Calculated properties

rev-vdW-DF2 run on TaWSe3Te in P3m1, no. 156, Ga incorporated on the W sublattice, substituted fraction x = 1/4 finished: substitution energy = 2.3 eV
r2SCAN+D3(BJ) run on BiSbSeTe2 in Cm, no. 8, I incorporated on the Se sublattice (3-fold site), substituted fraction x = 1/6 (remark: doubtful) finished: substitution energy = 0.0 eV
PBEsol run on InTe, Br substituting for Te in a sheet, 1 in 18 (remark: doubtful: it includes the strain energy of another functional's geometry) finished: substitution energy = 0.1 eV
r2SCAN+SOC run on HfZrNbN3 in I4mm finished: density of states within about 0.4 eV of the Fermi level = 0.320 states/eV per atom